1. gas-phase ion-pair formation e⁻ + SnH3(iPr) → SnH3⁻ + iPr⁺ + e⁻: r2SCAN-D4//ωB97X-D3(BJ) (remark: not checked against measurements) thermodynamic threshold energy at 0 K 7.84 eV
2. gas-phase dissociative electron attachment e⁻ + TaCl2(NMe2) → TaCl(NMe2) + Cl⁻: B2GP-PLYP-D3(BJ)//ωB97X-D3(BJ) (remark: not checked against measurements; a ground state's spin is unsure) thermodynamic threshold energy at 0 K 1.42 eV
3. the gas-phase dissociative ionization e⁻ + P(O)H2 → P(O)H⁺ + H + 2 e⁻: PBE0-D3(BJ)//ωB97X-D3(BJ) (remark: not checked against measurements) thermodynamic threshold energy at 0 K 12.43 eV
4. the gas-phase ion-pair formation e⁻ + GeO(OH)2 → Ge(OH)2⁺ + O⁻ + e⁻: r2SCAN-D4//ωB97X-D3(BJ) (remark: not checked against measurements) thermodynamic threshold energy at 0 K 11.62 eV
5. gas-phase dissociative electron attachment e⁻ + GeH2(OMe) → GeH(OMe) + H⁻: B2GP-PLYP-D3(BJ)//ωB97X-D3(BJ) (remark: not checked against measurements) thermodynamic threshold energy at 0 K 1.20 eV
6. gas-phase dissociative ionization e⁻ + BMe2(NH3) → BMe2⁺ + NH3 + 2 e⁻: B2GP-PLYP-D3(BJ)//ωB97X-D3(BJ) (remark: not checked against measurements) thermodynamic threshold energy at 0 K 6.76 eV
7. gas-phase dissociative electron attachment e⁻ + Sn(NHMe)(NEtMe) → Sn(NHMe)⁻ + NEtMe: r2SCAN-D4//ωB97X-D3(BJ) (remark: not checked against measurements) thermodynamic threshold energy at 0 K 1.75 eV
8. process MoOF2(g) + e⁻ → MoF2(g) + O⁺(g) + 2e⁻: B2GP-PLYP-D3(BJ)//ωB97X-D3(BJ) (remark: not checked against measurements) thermodynamic threshold energy at 0 K 20.59 eV
9. gas-phase dissociative ionization e⁻ + BH(OtBu) → BH⁺ + OtBu + 2 e⁻: r2SCAN-D4//ωB97X-D3(BJ) (remark: not checked against measurements) thermodynamic threshold energy at 0 K 14.84 eV
10. gas-phase dissociative ionization e⁻ + AlCpCl → AlCp + Cl⁺ + 2 e⁻: ωB97M-V//ωB97X-D3(BJ) (remark: not checked against measurements) thermodynamic threshold energy at 0 K 15.64 eV
11. AsO2⁻ formation by electron attachment to gas-phase AsO2F with loss of a neutral fluorine atom: CCSD(T)//ωB97X-D3(BJ) (remark: not checked against measurements) thermodynamic threshold energy at 0 K 0.40 eV
12. gas-phase ion-pair formation e⁻ + HfH(NMe2)3 → Hf(NMe2)3⁺ + H⁻ + e⁻: PBE0-D3(BJ)//ωB97X-D3(BJ) (remark: not checked against measurements) thermodynamic threshold energy at 0 K 8.06 eV